First-principles data

N12 gives Y₂Rh₅As₂ in P4/mmm a density of states within about 0.4 eV of the Fermi level of 0.575 states/eV per atom.
GGA-PBEsol gives a neutral Ni antisite on the Sn site (site 3 of 3) in Sr₂PdNi₃Sn₄ in P4̄m2 (30-atom cell) a density of states within about 0.4 eV of the Fermi level of 0.646 states/eV per atom.
MS-B86bl predicts that a neutral Ag vacancy (site 3 of 3) in Mg6Ag5Sn in C2/m (24-atom cell) has a density of states within about 0.4 eV of the Fermi level of 0.296 states/eV per atom.
HSE06 gives a neutral La-site vacancy in La₃Y₃ScSe₈ in R3̄m (30-atom cell) a density of states within about 0.4 eV of the Fermi level of 0.325 states/eV per atom.
LDA gives a neutral Hf-site vacancy in HfTa₂MoC₄ in I4̄m2 (32-atom cell) a density of states within about 0.4 eV of the Fermi level of 0.263 states/eV per atom.
N12 predicts that Ir-site Te in rutile IrO₂ (1 in 16) has a density of states within about 0.4 eV of the Fermi level of 0.483 states/eV per atom.
mBEEF gives a neutral Ta vacancy in TiTaCu2Ge4 in P4mm (32-atom cell) a density of states within about 0.4 eV of the Fermi level of 0.368 states/eV per atom.
r²SCAN predicts that Zn-site Al in MgAuZn₂ in I4/mmm (1 in 16) has a density of states within about 0.4 eV of the Fermi level of 0.235 states/eV per atom.
r2SCAN+SOC predicts that Li-site Mg in LiIrPb₂O₆ in R3 (1 in 4) has a density of states within about 0.4 eV of the Fermi level of 0.352 states/eV per atom.
TM gives Cu-site Zr in TiCu₂Al in Fm3̄m (1 in 16) a density of states within about 0.4 eV of the Fermi level of 0.546 states/eV per atom.
r²SCAN predicts that VWPd in P4/nmm has a density of states within about 0.4 eV of the Fermi level of 0.708 states/eV per atom.
GGA-PBEsol predicts that Ge-site Al (site 4 of 5) in Ge₅Si₂C in Pm (5% Al) has a density of states within about 0.4 eV of the Fermi level of 0.167 states/eV per atom.
r2SCAN+rVV10 predicts that Ge-site Sn in CoAlGe in P4/nmm (1 in 8) has a density of states within about 0.4 eV of the Fermi level of 0.359 states/eV per atom, a spin polarisation near the Fermi level of 17.38 %, a net spin moment of the cell of 4.592 μB and a largest spin moment on one atom of 0.685 μB.
r²SCAN gives Sn-site Cd in Sr₂Pt₄Ga₃Sn in P4̄m2 (1 in 4) a density of states within about 0.4 eV of the Fermi level of 0.457 states/eV per atom.
LDA gives a neutral S-site vacancy (site 1 of 3) in TaSnS₃Se in P3m1 (24-atom cell) a density of states within about 0.4 eV of the Fermi level of 0.274 states/eV per atom.
HSE06 predicts that Y₃Au₅ in P6̄2m has a density of states within about 0.4 eV of the Fermi level of 0.485 states/eV per atom.